First-principles data

Task: estimate the MACE-MPA-0 (machine-learned potential) result for KLiO (space group P63/mmc).
Answer: volume 14.2 Å³ per atom